- yavapaiite-type BaMoP2O8, under biaxial strain of +1.6% in the (001) plane, other dimensions fixed: DFT-PBE calculated band-gap energy 0.00 eV
- Pd2AgBi in Fm-3m: DFT-PBEsol calculated band-gap energy 0.00 eV
- Mn3Ni5 in Im-3m: rSCAN calculated band-gap energy 0.00 eV
- CoFe in P4/nmm: DFT-PBE calculated band-gap energy 0.00 eV [lab value: CoFe (phase not stated): band gap = 0 eV (metallic, no gap)]
- NaCuHBr2 in Pmmm, at a pressure of 5 GPa: DFT-PBEsol calculated band-gap energy 0.00 eV
- In3B4N7 in Cm, at a pressure of 2 GPa: rVV10 calculated band-gap energy 1.66 eV
- SnGe3O8 in Immm, +1.2% uniaxial strain along [010]: HSE06@PBE calculated band-gap energy 2.93 eV
- LaAlO3 in Imma, uniaxially strained by +2% along [001]: vdW-DF calculated band-gap energy 3.89 eV [lab value: unstrained LaAlO3 (perovskite): band gap = 5.6 eV (d-state bandgap)]
- Hf4Ru2BN in P-3m1: DFT-PBEsol calculated band-gap energy 0.00 eV
- Ba3HfZr2O9 in P4/mmm: LAK calculated band-gap energy 3.95 eV
- bayerite H3AlO3, -3% (100) biaxial strain: PBE0@PBE calculated band-gap energy 8.51 eV
- ordered InGa0.5Al0.5O3 in P-6m2, -1.5% (0001) biaxial strain: GW (G0W0@PBE) calculated band-gap energy 3.68 eV